Calculated properties

[MS2] dimorphite (As4S3) (space group Pnma): elastic constant C33 = 6.8 GPa, elastic constant C44 = 3.3 GPa, elastic constant C66 = 2.5 GPa